DFT results

* α-cristobalite SiO2(101) with 4.9 single silanols per nm², reaction O-GaMe2* + tBuOH → O-GaMe(OtBu)* + CH4 (co-reactant's ligand exchange; following O-H* + GaMe3 → O-GaMe2* + CH4; the grafted Ga is bonded to one O and one OH of the surface), 1.63 nm² cell: r2SCAN+rVV10 vacuum-referenced highest occupied level of the unreacted slab -6.75 eV, lowest unoccupied energy level of the starting slab with respect to vacuum -1.49 eV, change in outward dipole moment per cell from the initial surface to the transition state 0.71 e Å
* Ge(111), with one H on each top Ge atom, etch step (*Ge)3Ge(OH) + H2O(g) + NH3(g) → (*Ge)2Ge(OH)2 + *GeH + NH3(g) (H2O breaking the Ge-Ge back bond, with NH3 as the proton's relay), 1.25 nm² cell: r2SCAN+rVV10 (remark: its k-points omit Γ, so the gap may be too wide) vacuum-aligned HOMO level of the starting slab -4.75 eV, pre-reaction lowest unoccupied energy level of the slab with respect to vacuum -3.27 eV, slab HOMO energy vs. vacuum after reaction, with any gas-phase product removed -4.85 eV
* H-terminated Si(100)-(2×1) with one H per dimer atom, reaction Si-H* + InCl3 → Si-InCl2* + HCl (ligand exchange on a hydrogen-ended surface), cell area 1.18 nm²: r2SCAN+rVV10 (remark: its k-points omit Γ, so the gap may be too wide; other bonds change too) slab HOMO energy vs. vacuum after reaction (any gas-phase product removed) -6.07 eV, vacuum-aligned lowest empty level of the slab after reaction and purge of any gaseous product -4.38 eV
* amorphous Si3N4 with 4.3 F and 4.3 NH per nm², etch step (*N)SiF3 + CHF3(g) → *N(CHF2) + SiF4(g) (CHF3 breaking the last Si-N back bond; once the site has reacted with 2 HF), at the Si that starts bonded to F at 1.57, F at 1.58, F at 1.58 and N at 1.67 Å, whose 1.67 Å bond breaks, 1.16 nm² cell: r2SCAN+rVV10 (remark: one patch of a glass that a learned potential made; one site of one small amorphous model; the surface is metastable, as it has a lower form) vacuum-aligned HOMO level of the starting slab -6.19 eV, pre-reaction lowest unoccupied energy level of the slab with respect to vacuum -1.97 eV, change in outward dipole moment per cell from the initial surface to the transition state -0.23 e Å, Hirshfeld charge at the saddle point on the N atom taking part in the reaction -0.32 e